{"formula": "Co2 In1 Sc1 Zr1", "sg": "Cmmm", "xc": "PET-OMat-S (machine-learned potential)", "lowest optical-branch frequency at the BZ center (negative for an imaginary mode) [cm⁻¹]": 99.60}